Compound & Symmetry & System & Theory & Remark & Result \\
\hline
orthorhombic Ge$_{2}$N$_{2}$O & Cmc2$_{1}$ & (010) slab, thickness t = 11.7 Å & HSE06@PBE & - & ionization potential 7.5 eV \\
monoclinic Ni$_{3}$Al$_{4}$ & C2/m & (001) slab, thickness t = 9.1 Å & DFT (PBEsol) & - & work function 4.5 eV \\
tetragonal SrCaPCl & P4/mmm & (110) slab, thickness t = 6.1 Å & rSCAN & doubtful: it includes the strain energy of another functional's geometry & surface energy 0.3 J/m² \\
Sc2GaPO7 & Cm & - & DFT-LDA & - & mean electron mass 2.46 electron masses \\
monoclinic Ag$_{2}$PdSn & P2$_{1}$/m & - & DFT (PBEsol) & - & lattice constant a 4.874 Å; lattice constant b 4.687 Å; lattice constant c 6.025 Å; density 10.64 g/cm³; mean distance to the nearest neighbour 2.791 Å; β of the conventional cell 90.58 ° \\
Ga4TeSe3 & P2/m & sheet, 1 layer & DFT (r2SCAN) & doubtful: it includes the strain energy of another functional's geometry & energy of formation -0.6 eV per atom \\
rhombohedral InGaSb$_{2}$ & R3m & - & DFT-LDA & doubtful & density of states within about 0.4 eV of the Fermi level 0.051 states/eV per atom \\
orthorhombic Ru$_{2}$Si & Pnma & (001) slab, thickness t = 11.1 Å & MACE-MPA-0 (machine-learned potential) & - & surface energy 2.4 J/m² \\
ullmannite-type PdSbS & P2$_{1}$3 & Pb substitutional on Sb (Pb$_{Sb}$), substituted fraction x = 1/8 & DFT (PBE) & - & substitution energy 0.2 eV \\
Al₂GaInSb₄ & P3m1 & - & LAK & - & calculated widest gap near the Fermi level 0.488 eV; calculated gap between filled and empty levels 0.488 eV \\
hexagonal Na$_{6}$SiTe & P$\bar{6}$m2 & (11$\bar{2}$0) slab, thickness t = 5.3 Å & DFT-LDA & doubtful: it includes the strain energy of another functional's geometry & surface energy 0.3 J/m² \\
ζ-Nb$_{4}$C$_{3}$ & - & - & DFT (PBEsol) & - & energy of formation -0.6 eV per atom \\
rhombohedral HgZnSeS & R3m & - & SevenNet-l3i5 (machine-learned potential) & - & bulk modulus 49 GPa \\
MnFeNi2 & I-4m2 & - & SevenNet-l3i5 (machine-learned potential) & - & bulk modulus 192 GPa \\
WMo2AlN4 & Cm & (010) surface, 7.7 Å film & DFT (PBE) & - & density of states within about 0.2 eV of the Fermi level 0.431 states/eV per atom \\
orthorhombic MgZnHgTe$_{3}$ & Imm2 & (100) slab, thickness t = 8.9 Å & DFT (PBE) & - & ionization potential 5.2 eV \\
orthorhombic WMo & Pmmm & - & DFT (PBEsol) & - & density of states within about 0.2 eV of the Fermi level 0.528 states/eV per atom \\
SiGe3N4O2 & P1 & neutral N vacancy (site 1 of 4), 30-atom cell & DFT (PBEsol) & - & calculated widest gap near the Fermi level 1.554 eV \\
orthorhombic GaAl$_{5}$As$_{3}$P$_{3}$ & Pmm2 & - & r2SCAN+D3(BJ) & - & volume 21 Å³ per atom \\
monoclinic KTl$_{2}$Li$_{3}$I$_{3}$Br$_{3}$ & Cm & - & DFT (PBEsol) & doubtful & mean electron mass 0.52 electron masses \\
trigonal Ga$_{3}$PAsSb & P3m1 & neutral Sb antisite on the As site (Sb$_{As}$), periodic cell with 24 atoms & DFT-LDA & - & mean outward shift of the defect site's first shell of neighbours 0.115 Å; largest shift of a host atom 0.193 Å \\
HgTe & F-43m & (110) surface, 11.5 Å film & DFT (r2SCAN) & - & mean distance to the nearest neighbour 2.801 Å; distance between the film's outermost nuclei 9.715 Å; shortest distance between two atoms 2.778 Å \\
trigonal SnSi$_{3}$CGe$_{3}$ & P3m1 & - & GFN1-xTB (tight binding) & - & density of states within about 0.4 eV of the Fermi level 0.187 states/eV per atom \\
orthorhombic Hf$_{3}$TiO$_{8}$ & Immm & - & DFT (PBE) & doubtful: it includes the strain energy of another functional's geometry & energy of formation -3.4 eV per atom \\